With HSE06+D3, we obtain for VCl3 (R-3) a formation energy of -1.7 eV/atom. Experimentally, it has a formation enthalpy of -573 kJ/mol (298 K).